{"compound": "pristine (100) face of TiN", "system": "ordered monolayer of the phosphonic acid C10H6F17O3P (R-PO(OH)2 → RPO3H* + ½ H2, R = 1H,1H,2H,2H-perfluorodecyl)", "method": "r2SCAN+rVV10 on rev-vdW-DF2 geometries", "remark": "this kind of calculation missed its lab check", "grafting density σ with minimum energy per molecule (σ = 2.8, 3.2 or 3.74) [molecules/nm²]": 3.20}
{"compound": "pristine m-WO3(001)", "system": "ordered monolayer of the amine C10H6F17N (R-NH2 → RNH2*, R = 1H,1H,2H,2H-perfluorodecyl)", "method": "optB88-vdW on rev-vdW-DF2 geometries", "remark": "this kind of calculation missed its lab check", "packing density with the lower energy per molecule (1.84 vs. 3.69) [molecules/nm²]": 1.84}
{"compound": "bare Cu(111)", "system": "ordered monolayer of the phosphonic acid C11H26NO3P (R-PO(OH)2 → RPO3H* + ½ H2, R = 11-aminoundecyl)", "method": "r2SCAN+rVV10 on rev-vdW-DF2 geometries", "remark": "this kind of calculation missed its lab check", "grafting density σ with minimum energy per molecule (σ = 3.64, 4.55 or 5.21) [molecules/nm²]": 3.64}
{"compound": "bare anatase TiO2(101)", "system": "ordered monolayer of the thiol C6H6S (R-SH → RS* + H*, R = phenyl, H* on a surface anion)", "method": "BEEF-vdW on rev-vdW-DF2 geometries", "remark": "this kind of calculation missed its lab check; at one density or more, protons moved, so the layer isn't quite the equation's product", "grafting density σ with minimum energy per molecule (σ = 2.58, 3.45 or 5.17) [molecules/nm²]": 2.58}
{"compound": "bare monoclinic HfO2(001)", "system": "ordered monolayer of the thiol C12H10S (R-SH → RS* + H*, R = biphenyl-4-yl, H* on a surface anion)", "method": "rev-vdW-DF2", "remark": "this kind of calculation missed its lab check; at one density or more, includes a rearrangement of the surface", "packing density with the lower energy per molecule (2.53 vs. 3.79) [molecules/nm²]": 2.53}
{"compound": "hydroxylated α-Al2O3(0001), with 15.3 bridging OH per nm²", "system": "ordered monolayer of the aminosilane C14H16F17NSi (O-H* + R-SiMe2(NMe2) → O-SiMe2R* + HNMe2, R = 1H,1H,2H,2H-perfluorodecyl)", "method": "rev-vdW-DF2", "remark": "this kind of calculation missed its lab check", "grafting density σ with minimum energy per molecule (σ = 2.04, 2.56 or 3.41) [molecules/nm²]": 2.04}
{"compound": "Co(0001) (clean surface)", "system": "ordered monolayer of the amine C6H7N (R-NH2 → RNH2*, R = phenyl)", "method": "rev-vdW-DF2", "remark": "this kind of calculation missed its lab check", "grafting density σ with minimum energy per molecule (σ = 3.17, 3.81 or 4.76) [molecules/nm²]": 3.17}
{"compound": "bare Cu2O(111)", "system": "ordered monolayer of the thiol C11H24OS (R-SH → RS* + H*, R = 11-hydroxyundecyl, H* on a surface anion)", "method": "r2SCAN+rVV10 on rev-vdW-DF2 geometries", "remark": "this kind of calculation missed its lab check; a non-stoichiometric surface may be more stable; at one density or more, the molecules pull a cation off the surface, and may etch it; at one density or more, includes a rearrangement of the surface", "packing density with the lower energy per molecule (3.23 vs. 4.84) [molecules/nm²]": 4.84}
{"compound": "bare W(110)", "system": "ordered monolayer of the alkyne C12H5F17 (R-C≡CH → RCC* + ½ H2, R = 1H,1H,2H,2H-perfluorodecyl)", "method": "r2SCAN+rVV10 on rev-vdW-DF2 geometries", "remark": "this kind of calculation missed its lab check", "grafting density σ with minimum energy per molecule (σ = 2.36, 2.83 or 3.54) [molecules/nm²]": 3.54}
{"compound": "Mo(110) (clean surface)", "system": "ordered monolayer of the phosphonic acid C8H19O3P (R-PO(OH)2 → RPO3* + H2, R = octyl)", "method": "optB88-vdW on rev-vdW-DF2 geometries", "remark": "this kind of calculation missed its lab check", "grafting density σ with minimum energy per molecule (σ = 3.58, 4.09 or 4.77) [molecules/nm²]": 3.58}
{"compound": "bare wurtzite ZnO(10-10)", "system": "ordered monolayer of the phosphonic acid C7H9O3P (R-PO(OH)2 → RPO3H* + H*, R = benzyl, H* on a surface anion)", "method": "optB88-vdW on rev-vdW-DF2 geometries", "remark": "this kind of calculation missed its lab check; at one density or more, protons moved, so the layer isn't quite the equation's product", "grafting density σ with minimum energy per molecule (σ = 2.39, 2.98 or 3.98) [molecules/nm²]": 2.39}
{"compound": "bare Ru(0001)", "system": "ordered monolayer of the carboxylic acid C5H10O2 (R-COOH → RCOO* + ½ H2, R = butyl)", "method": "BEEF-vdW on rev-vdW-DF2 geometries", "remark": "this kind of calculation missed its lab check", "grafting density σ with minimum energy per molecule (σ = 3.97, 4.54 or 5.29) [molecules/nm²]": 4.54}
{"compound": "bare monoclinic ZrO2(-111)", "system": "ordered monolayer of the sulfonic acid C8H18O3S (R-SO3H → RSO3* + H*, R = octyl, H* on a surface anion)", "method": "optB88-vdW on rev-vdW-DF2 geometries", "remark": "this kind of calculation missed its lab check", "packing density with the lower energy per molecule (2.25 vs. 4.51) [molecules/nm²]": 2.25}
{"compound": "Au(111) (clean surface)", "system": "ordered monolayer of the thiol C10H5F17S (R-SH → RS* + ½ H2, R = 1H,1H,2H,2H-perfluorodecyl)", "method": "optB88-vdW on rev-vdW-DF2 geometries", "remark": "this kind of calculation missed its lab check; without the metal adatoms that real thiolates bind; without the herringbone reconstruction", "grafting density σ with minimum energy per molecule (σ = 2.29, 2.75 or 3.43) [molecules/nm²]": 2.29}
{"compound": "α-cristobalite SiO2(101) surface with 4.9 single silanol groups per nm²", "system": "ordered monolayer of the silanetriol C12H25F3O3Si (O-H* + R-Si(OH)3 → O-Si(OH)2R* + H2O, R = 12,12,12-trifluorododecyl)", "method": "BEEF-vdW on rev-vdW-DF2 geometries", "remark": "this kind of calculation missed its lab check; the silanes aren't cross-linked", "packing density with the lower energy per molecule (2.45 vs. 4.9) [molecules/nm²]": 2.45}
{"compound": "Ir(111) (clean surface)", "system": "ordered monolayer of the thiol C12H26S (R-SH → RS* + ½ H2, R = dodecyl)", "method": "BEEF-vdW on rev-vdW-DF2 geometries", "remark": "this kind of calculation missed its lab check", "grafting density σ with minimum energy per molecule (σ = 3.93, 4.49 or 5.24) [molecules/nm²]": 5.24}